{"formula": "RaHfN2", "sg": "R-3m, No. 166", "xc": "r²SCAN+rVV10", "enthalpy of formation [eV per atom]": -1.25}
{"formula": "BiCu2O3", "sg": "P21/m, No. 11", "xc": "r²SCAN+U+rVV10", "net magnetization [μB per atom]": 0.00}
{"formula": "BaCu2Te2", "sg": "Pnma, No. 62", "xc": "HSE06+D3", "theoretical minimum direct band gap [eV]": 1.15, "theoretical band gap with SOC [eV]": 0.99, "density ρ [g/cm^3]": 7.08, "energy relative to competing phases [meV per atom]": -29}
{"formula": "Cs2NaYH3F3", "sg": "P4/mmm, No. 123", "xc": "r2SCAN meta-GGA", "density ρ [g/cm^3]": 3.83, "energy relative to competing phases [meV per atom]": 39, "atomization energy per atom [eV per atom]": 3.61}